| Crystal | Symmetry | Method | Remark | E_form [eV/atom] |
|---|---|---|---|---|
| dimanganese phosphide | #140 | rSCAN | doubtful: it includes the strain energy of another functional's geometry | -0.05 |
| cesium hexafluoroscandate | #87 | r²SCAN | - | -3.55 |
| BeZn3Te4 | #156 | PBEsol | - | -0.36 |
| Ni2CuZn5 | #139 | MACE-MPA-0 (machine-learned potential) | - | -0.16 |
| Zr3WIn2C2 | #156 | HSE06 | - | -0.60 |
| ZrAgSn | #186 | AM05 | - | -0.36 |
| GaGeSi6 | #146 | r²SCAN | - | 0.21 |
| Cu4SnGeS6 | #8 | optB86b-vdW | doubtful: it includes the strain energy of another functional's geometry | -0.43 |